Computed values

Task: estimate the BEEF-vdW result for L11 AgPd.
Answer: density of states within about 0.2 eV of the Fermi energy 0.491 states/eV per atom, mean Fermi speed 6.228 10⁵ m/s, Drude plasma energy ħω_p averaged over directions 5.960 eV, intraband plasma frequency ω$_p$ (E ∥ ab) 6.082 eV, ħω_p,c 5.708 eV and direction-averaged ρλ 10.03 10⁻¹⁶ Ω m²